DFT results

GaAlB2P4 [Pm] / r2SCAN / ΔE_f -0.26 eV per atom
Cd5Rb [P6/mmm] / PET-MAD-S 1.6 (machine-learned potential) / ΔE_f -0.09 eV per atom